* GaSb (gallium antimonide) (space group F-43m, No. 216), recoiling Sb atom, primary knock-on atom with 4 bonds to Ga, initial kinetic energy 17.2 eV, directed along [-0.08 -1 -0.75], 33° from head-on with a bonded neighbor, aimed 0.7 Å wide of the Sb atom 4.3 Å ahead, one 144-atom simulation at 0 K: r²SCAN molecular dynamics number of Ga lattice sites left unoccupied 1, number of Sb lattice sites left unoccupied 0.00, number of surviving interstitials, off-site atoms and antisites 1, number of atoms that replaced another atom of the same element 1, distance between the initial and final positions of the primary knock-on atom (PKA) 0.3 Å